| crystal | space group | case | method | remark | result |
|---|---|---|---|---|---|
| PdGe<sub>2</sub> | Cmce, no. 64 | +4.5% uniaxial strain along [001] | WC | - | density of states within about 0.4 eV of the Fermi energy 0.370 states/eV per atom |
| ZrSnSe<sub>2</sub>S<sub>2</sub> | P-4, no. 81 | at 1.5 GPa | rSCAN | doubtful | orientationally averaged effective hole mass (harmonic average) 1.110 m_0 |